Crystal & Space group & System & Method & Result \\
\hline
tetragonal Zr3Ga2 & P4/mbm, no. 127 & same cell size and shape as Nb3Ga2 & PBE & DOS within ~0.2 eV of E_F 0.937 states/eV per atom \\
InScMn2O6 & P-3m1 & no spin & r2SCAN & DOS within ~0.2 eV of E_F 0.642 states/eV per atom \\
MgSnO2 & P3m1 & on the lattice of MgZnO2 & r2SCAN & DOS within ~0.2 eV of E_F 0.132 states/eV per atom \\
Pb4C3Ge & P-43m & - & PBE & DOS within ~0.2 eV of E_F 0.204 states/eV per atom \\
copper(II) bromide & - & 2D slab & LDA & DOS within ~0.2 eV of E_F 1.415 states/eV per atom; spin polarisation near the Fermi level -29.31 %; max. atomic spin moment m_s 0.257 μ_B \\
trigonal TaTiCrC & P-3m1, no. 164 & same cell size and shape as TaVCrC & LDA & DOS within ~0.2 eV of E_F 0.853 states/eV per atom \\
cubic W3GaN & Pm-3m, no. 221 & under uniaxial strain of -2.4% in the [001] direction & PBEsol & DOS within ~0.2 eV of E_F 0.462 states/eV per atom; total energy per atom referenced to zero strain 13.69 meV/atom; tension-positive uniaxial stress -13.72 GPa \\
hexagonal ordered Nb0.5Ta0.5N & P-6m2, no. 187 & same cell size and shape as NbVN2 & MS2 & DOS within ~0.2 eV of E_F 0.081 states/eV per atom \\